Calculated properties

Compound & Case & Functional & Remark & ¹¹⁵In NMR quadrupolar coupling parameter C_Q [MHz] & Asymmetry η$_Q$ of the quadrupole coupling tensor \\
\hline
amorphous InGaZnO4 of low density (5.53 g/cm³) & In atom (bonded to 5 O; 3.79 Å from the defect) at interstitial H (charge -1; as a hydroxyl; nearest metals Zn at 2.4 Å, In at 2.5 Å, In at 2.5 Å, In at 2.6 Å and Ga at 2.9 Å) & DFT-r2SCAN & such values missed their lab check, which had only other elements; a learned potential made the glass; it may ionize in a larger cell; metals trap two of the electrons, and in HSE06 such forms are almost never as stable as charge +1 & 160 & 0.76 \\